First-principles data

Compound	System	Method	Remark	Result
a-GeSe	reaction Ge-Ge + H2 → Ge-H + H-Ge of one molecule with one Ge-Ge bond, scission of a representative 2.55 Å Ge–Ge bond, attacked end attached to 2 Se and 2 Ge, leaving end to 3 Se and 1 Ge at 105°, 115° and 132° relative to the scissile bond	r2SCAN+rVV10	a learned potential made the glass; a higher saddle may lie on the way	calculated gap of the cell at Γ (at the transition state) 0.90 eV
a-In2O3	reaction In-O + H2S → In-SH + H-O of one molecule with one In-O bond, site: one bond selected for low TS energy, length: 2.36 Å, attacked In neighbours: 6 O, leaving O neighbours: 4 In, angles to the bond at O: 93°, 93°, 134°	PBE0-D3(BJ) on r2SCAN+rVV10 geometries	a learned potential made the glass	calculated gap of the cell at Γ (before the molecule comes) 2.79 eV